DFT results

Task: estimate the DFT-LDA result for a 2D form of α-tin(II) oxide in P4/nmm (layer number N = 1).
Answer: electron affinity 2.8 eV
When SnO (P4/nmm) is measured, the electron affinity is 3.8 eV (printed film about 4 nm thick, UPS).

Q: What does HSE06@PBE give for the (101̄0) surface plane of SnPbS₂ in R3̄m (slab thickness = 4.8 Å)?
A: The electron affinity is 3.8 eV.

Q: What does SevenNet-l3i5 (machine-learned potential) give for PtNiSi in F-43m (remark: without LO-TO splitting)?
A: The highest optical phonon frequency at Γ is 270 1/cm.

Task: estimate the rev-vdW-DF2 result for neutral Va_W in WNbSe₃Te in P3m1 (simulation box of 24 atoms) (remark: doubtful).
Answer: N(E) within ~0.4 eV of E_F 0.829 states/eV per atom

Q: What does DFT (r2SCAN) give for Bi_Sn (site 1 of 2) in Sn₂Ag₅Zr in Pmm2 (1-in-8 replacement)?
A: The energy of substitution is 0.5 eV.

Task: estimate the DFT-LDA result for a 2D form of MoSeTe in P3m1 (2-layer stack).
Answer: electron affinity 3.8 eV

Q: What does DFT (PBEsol) give for the (001) surface plane of MoW₂Si₆ in C222 (slab thickness = 6.6 Å)?
A: The surface energy σ is 2.3 J m⁻².

Q: What does DFT (PBE) give for the (110) surface plane of AuCoFe₂ in Pmmm (slab thickness = 6.5 Å)?
A: The magnetization M is 1.9 μB/atom.

Q: What does WC give for the (112̄0) surface plane of CuSrSb in P6₃/mmc (slab thickness = 6.7 Å)?
A: The valence band maximum below the vacuum level is 3.6 eV.

Task: estimate the PBE+D3(BJ) result for PtSnZr₂S₈ in C2/m.
Answer: mean atomic volume 21 Å³/atom

Task: estimate the MS2 result for a neutral Ir vacancy in IrSb3 in Im-3 (32-atom cell, Sb-rich) (remark: doubtful: it includes the strain energy of another functional's geometry).
Answer: E_f 1.7 eV

Q: What does DFT (PBEsol) give for the (112̄0) surface plane of LuF₃ (lutetium(III) fluoride) in P3̄m1 (slab thickness = 5.8 Å) (remark: doubtful: it includes the strain energy of another functional's geometry)?
A: The surface energy σ is 0.5 J m⁻².